β-Ga2O3 (C2/m) with 4.17% Te occupancy of the Ga sublattice (N_Te = 1.6×10²¹ cm⁻³), periodically repeated neutral dopants, site with 6 O neighbors and point symmetry m, r2SCAN lattice constants of the pristine host, no SOC | LAK on r2SCAN geometries (remark: not checked against measurements; another form is close in energy, and other methods may prefer it) | mean energy of the second-lowest minority-spin Te p level in the conduction band (above the valence band edge) 6.11 eV | bottom of the second-lowest minority-spin Te p level in the conduction band (above the valence band edge) 5.65 eV | top of the second-lowest minority-spin Te p level in the conduction band (above the valence band edge) 6.66 eV | filling of the second-lowest minority-spin Te p level in the conduction band 0.0 % | share on Te of the second-lowest minority-spin Te p level in the conduction band 33 %